- amorphous InGaZnO4 of low density (5.24 g/cm³), O atom (bonded to 2 In and 1 Ga; 4.00 Å from the defect) at an O vacancy (charge +2; the missing O was bonded to 1 In and 3 Zn; nearest metals In at 2.2 Å, Zn at 2.3 Å, Zn at 2.4 Å, Zn at 2.5 Å and Ga at 3.6 Å): DFT-r2SCAN (remark: not checked against measurements; a learned potential made the glass; includes a lasting rearrangement of the glass; without the cell's charged background, about 0.2 eV higher per unit of positive charge; with the core hole its sign may differ) initial-state oxygen 1s core-electron binding energy minus its mean value in the film without defects 0.03 eV, ΔEB(O 1s, initial state) with respect to the same site in the defect-free cell 0.03 eV